Simulation summary

r2SCAN run on cubic LaYRu4 (F-43m, #216), Co_{Ru}, substituted fraction x = 1/16 finished: electronic density of states near the Fermi level (within about 0.4 eV) = 1.112 states/eV per atom, spin polarization near the Fermi level = -3.68 %, largest single-site spin moment (m_max) = 1.791 μB
HLE17 run on cubic NaRaIrH6 (110) (F-43m, #216), 11.2 Å slab finished: valence band maximum below the vacuum level = 5.59 eV
HSE06 run on Pt2CuZn (R-3m), (11-20) surface, 6.9 Å film (remark: doubtful: it includes the strain energy of another functional's geometry) finished: surface energy per unit area = 1.67 J m-2
PBEsol run on Fe3Al (P63/mmc), (10-11) surface, 9.0 Å film finished: calculated E_g = 0.00 eV [measured: bulk Fe3Al (Fm-3m): band gap = 0 eV (metallic, no gap)]
rev-vdW-DF2 run on GeI2 (P63mc), sheet, 1 layer finished: cleavage energy = 0.20 J m-2
r2SCAN run on full-Heusler MnRu2Sn (110), 6.5 Å slab (remark: not the ground state) finished: electronic density of states near the Fermi level (within about 0.2 eV) = 0.895 states/eV per atom, largest single-site spin moment (m_max) = 4.051 μB
MACE-MPA-0 (machine-learned potential) run on trigonal Ni2PtI9 (P3, #143) finished: ΔE_f = -0.16 eV per atom
HSE06 run on rhombohedral VB3 (11-20) (R-3m, #166), 5.8 Å slab finished: calculated E_g = 0.00 eV
vdW-DF-cx run on monoclinic Ti4TaW13 (Cm, #8), mid pair (remark: doubtful: it includes the strain energy of another functional's geometry) finished: E_int of the pair (< 0 for attraction) = 0.029 eV
r2SCAN run on monoclinic ZrSn2PtSe8 (C2, #5), 2D slab, 2 layers thick finished: valence band maximum below the vacuum level = 6.16 eV
HSE06+D3(BJ) run on monoclinic Ti4S6TeSe (Cm, #8) finished: electronic density of states near the Fermi level (within about 0.4 eV) = 0.144 states/eV per atom
TPSSh run on hexagonal InGaSTe (P-6m2, #187), Sb_{Te}, substituted fraction x = 1/8 (remark: doubtful) finished: net spin magnetisation per cell = 0.001 μB, largest single-site spin moment (m_max) = 0.001 μB